Simulation summary

Calculations on an O atom (neighbours In at 2.13 Å (which has 5 O), Ga at 2.17 Å (5 O), In at 2.21 Å (5 O), In at 2.25 Å (6 O); 2.35 Å from the defect) at an O vacancy (charge +2; the missing O was bonded to 3 In and 1 Zn; nearest metals In at 2.2 Å, In at 2.4 Å, Zn at 2.5 Å, In at 2.5 Å and Zn at 3.1 Å) in a-InGaZnO₄ with r²SCAN with half a core hole (remark: such values missed their lab check; a learned potential made the glass) yield an O K-edge XAS onset shift vs. the same atom in the defect-free structure of -0.65 eV and a change in oxygen K-edge X-ray absorption centroid energy from that of the same atom without the defect of -0.64 eV. With r²SCAN with half a core hole, we obtain for an O atom (of a hydroxyl; neighbours Zn at 2.06 Å (which has 4 O), Zn at 2.11 Å (4 O), In at 2.25 Å (6 O); H at 1.001 Å; 1.0 Å from the defect) at interstitial H (charge +1; as a hydroxyl; nearest metals Zn at 2.4 Å, Zn at 2.5 Å, In at 2.5 Å, Zn at 2.5 Å and Ga at 2.6 Å) in a-InGaZnO (In:Ga:Zn = 5:1:6) (remark: such values missed their lab check; a learned potential made the glass) an O K-edge XAS onset shift vs. the same atom in the defect-free structure of 2.17 eV and a change in oxygen K-edge X-ray absorption centroid energy from that of the same atom without the defect of 1.39 eV. Calculations on an O atom (neighbours Ga at 1.92 Å (which has 5 O), In at 2.02 Å (5 O), In at 2.03 Å (6 O); 3.75 Å from the defect) at an O vacancy (charge 0; the missing O was bonded to 2 In, 1 Ga and 1 Zn; nearest metals Zn at 1.4 Å, In at 2.3 Å, In at 2.4 Å, Ga at 2.4 Å and Zn at 3.5 Å) in amorphous In-Ga-Zn oxide (In:Ga:Zn = 2:1:1) with LAK with a full core hole on r²SCAN geometries (remark: such values missed their lab check; a learned potential made the glass; it may ionize in a larger cell) yield an O K-edge XAS onset shift vs. the same atom in the defect-free structure of -0.36 eV and a change in oxygen K-edge X-ray absorption centroid energy from that of the same atom without the defect of 0.43 eV. Calculations on an O atom (of a hydroxyl; neighbours In at 2.08 Å (which has 5 O), In at 2.19 Å (6 O); H at 0.970 Å; 0.97 Å from the defect) at interstitial H (charge +1; as a hydroxyl; nearest metals In at 2.6 Å, In at 2.6 Å, Ga at 2.8 Å, In at 2.8 Å and In at 3.2 Å) in non-crystalline In-Ga oxide of metal composition In:Ga = 3:1 with LAK with a full core hole on r²SCAN geometries (remark: such values missed their lab check; a learned potential made the glass; includes a lasting rearrangement of the glass) yield an O K-edge XAS onset shift vs. the same atom in the defect-free structure of 1.83 eV and a change in oxygen K-edge X-ray absorption centroid energy from that of the same atom without the defect of 0.80 eV.